Computed values

Task: estimate the PBEsol on r2SCAN+rVV10 geometries result for anatase TiO2:Nd (2 Nd replacing Ti, 1 O vacancy, 16-formula-unit cell) (most stable of the configurations tested, unstressed, P1 space group, axes in the ideal anatase setting with a ≤ b) (remark: this method missed its lab check).
Answer: optical permittivity along a 5.81, optical permittivity along b 6.07 and optical permittivity along c 5.50

Q: What does B2GP-PLYP-D3(BJ)//ωB97X-D3(BJ) give for the gas-phase dissociative electron attachment e⁻ + B(SiMe3)Cl2 → B(SiMe3)Cl⁻ + Cl (remark: not checked against measurements; a ground state's spin is unsure)?
A: The thermochemical threshold energy at 0 K is 4.44 eV.

Q: What does rev-vdW-DF2//r2SCAN+rVV10 give for the reaction N-H* + Ru(EtCp)2 → N-Ru(EtCp)* + EtCpH (Ru(EtCp)2 = bis(ethylcyclopentadienyl)ruthenium) at a full inhibitor layer of CF3COOH (bound by CF3COOH + NH2* → C2O2F3* + NH3; 3.4 per nm²), less one molecule per cell, on amorphous Si3N4 with 4.3×10¹⁴ cm⁻² NH2 and 4.3×10¹⁴ cm⁻² NH (1.16 nm² supercell) (remark: not checked against measurements; its edge-sharing tetrahedra may be unusually reactive; one patch of a glass that a learned potential made; the slab has a lower form)?
A: The transition-state energy (relative to the separated reactants) is 2.22 eV, the activation barrier (from the adsorbed state) is 2.96 eV, the shift of the transition-state energy by the inhibitor (inhibited less uninhibited surface, each at its best site) is 0.59 eV, the reaction energy (from the separated reactants to the adsorbed products) is 1.54 eV and the reaction energy (from the separated reactants to the separated products) is 2.46 eV.

Task: estimate the r²SCAN result for an O atom (bonded to 4 In; 3.55 Å from the defect) at interstitial H (charge +1; as a hydroxyl; nearest metals In at 2.6 Å, In at 2.6 Å, In at 2.8 Å, In at 2.9 Å and In at 3.1 Å) in amorphous multicomponent oxide with In, Ga and Zn cations in a mole ratio of 3:1:1 (remark: such values missed their lab check; a learned potential made the glass).
Answer: quadrupole coupling C_Q of ¹⁷O -3.00 MHz and field-gradient asymmetry η 0.62

Q: What does ωB97M-V without VV10//ωB97X-D3(BJ) give for gaseous InMe2(GeH3) (name: (germyl)dimethylindium)?
A: The dipole moment is 1.30 D.

Task: estimate the LAK with a full core hole on r2SCAN geometries result for the mean spectrum of 8 random O atoms in amorphous multicomponent oxide with In, Ga and Zn cations in a mole ratio of 10:1:1 (pristine, quenched model 1, 1 eV broadening, energies calibrated against the measured ZnO peak) (remark: not checked against measurements; a learned potential made the glass).
Answer: peak cross-section of the O K-edge absorption (1st of 2 peaks) 0.94 Mb and peak cross-section of the O K-edge absorption (2nd of 2 peaks) 0.71 Mb

Q: What does RPBE-D3//r2SCAN+rVV10 give for SiMe3(NMe2) adsorbed on hydroxylated bixbyite Y2O3(111), with 3.1 bridging OH per nm² (molecularly adsorbed at 0.52 per nm²) (remark: not checked against measurements)?
A: The adsorption energy (negative if bound) is -0.89 eV.

Q: What does PBEsol ΔSCF on r2SCAN+rVV10 geometries give for a Si atom (bonded to H and 3 C) of intact adsorbed SiHMe3 on pristine TiN(100) (adsorbed at an areal density of 0.86/nm²) (remark: its lab check passed, but had no case like this; the hole is probably overscreened in this small cell)?
A: The core-level Si 2p3/2 binding energy (from the Fermi level, calibrated to one measured line) is 101.88 eV.

Task: estimate the HSE result for N on O's site in a stack of amorphous Al2O3 between Mo(110) electrodes (4.9 Å from the electrode's outer plane at interface 1, in the amorphous Al2O3, at a site bonded to 3 Al, 8.9×10¹³ per cm²) (remark: one site in one model).
Answer: number of Bader electrons that the electrode gains from the defect -0.09, length of the N atom's shortest bond, to Al 1.76 Å and Bader charge of the N atom -2.39 e

Task: estimate the r2SCAN ΔSCF on HSE06 geometries result for an O atom (bonded to 1 Ga at 1.84 Å and 2 In at 2.04 to 2.15 Å; 0.6 Å into the amorphous InGaZnO4 from the interface) in a stack of amorphous SiO2 on amorphous InGaZnO4 (model 2) (remark: atoms' shifts narrowly missed their lab check; one small model of the interface).
Answer: core-level O 1s binding-energy shift (relative to the mean line inside the amorphous InGaZnO4) 0.02 eV

Task: estimate the RPBE result for aluminium (space group Fm-3m, #225) (under [210] uniaxial tensile stress) (remark: the same calculation in r2SCAN missed its lab check).
Answer: ideal tensile strength (first peak of the true stress) 5.01 GPa

Task: estimate the DD-PBE0 on HSE06 geometries result for a vacancy of C next to a vacancy of C in C (space group Fd-3m) (charge +1, spin 1/2, about Cs symmetry, nucleus: C with 3 C at 1.49 to 1.51 Å, with the most spin, mean of 2 alike) (remark: may be spin-contaminated).
Answer: isotropic ¹³C hyperfine coupling a 135 MHz, axial ¹³C hyperfine coupling b (A∥ = a + 2b) 39.0 MHz and net spin on the atom (in its Voronoi cell) 0.375 electrons

Q: What does GGA-PBEsol give for the band of the bend of OH bonded to Si (the lower in wavenumber of 2 such; one mode per cell) at the reacting site before the step O-H* + O-Hf(NEtMe)3* → (O)2Hf(NEtMe)2* + HNEtMe (earlier: Hf(NEtMe)4 binds at O-H and loses NEtMe as HNEtMe) on a-SiO2 surface at a coverage of 4.1 OH/nm² (cell area 1.5 nm²) (remark: such values missed their lab check in r2SCAN+rVV10; one small patch, and a learned potential made the glass)?
A: The harmonic wavenumber is 942 cm-1.

Q: What does DD-PBE0 on HSE06 geometries give for B at the Si position next to a vacancy on the Si sublattice (B_{Si}–V_{Si}) in zinc-blende Si0.5Ge0.5 (space group F-43m, #216) (an ordered alloy, charge -1, spin 1, about Cs symmetry, nucleus: Si with 4 Ge at 2.40 to 2.42 Å, 4.44 Å from the atom with the most spin, mean of 2 alike)?
A: The net spin on the atom (in its Voronoi cell) is 0.057 electrons.

Q: What does LAK on r2SCAN geometries give for an O atom (neighbours Ga at 1.82 Å (which has 4 O), Zn at 1.90 Å (4 O), In at 2.15 Å (5 O); 2.56 Å from the defect) at interstitial H (charge 0; as H on metal; nearest metals Zn at 1.8 Å, In at 2.7 Å, In at 3.0 Å, Zn at 3.4 Å and Zn at 3.5 Å) in low-density amorphous InGaZnO4 (5.24 g/cm³) (remark: a learned potential made the glass; this form is never the stable one in HSE06)?
A: The net s spin on the atom (in its PAW sphere) is 0.005 electrons and the net p spin on the atom (in its PAW sphere) is 0.090 electrons.

Task: estimate the r2SCAN+rVV10 result for MoO2Cl2 adsorbed on a full inhibitor layer of chlorotrimethylsilane (bound by SiMe3Cl → SiC3H9* + Cl*; 2.0 per nm²) on bare Mo(110) surface (1.54 nm² supercell) (remark: the inhibitors move aside, over an unknown barrier).
Answer: shortest distance from the molecule's O to the surface's Mo 2.06 Å, shortest distance from the molecule's Mo to the surface's Mo 2.57 Å, height of the precursor's Mo above the undisturbed layer's top heavy atom -1.4 Å and net Bader charge of the adsorbed molecule -2.05 e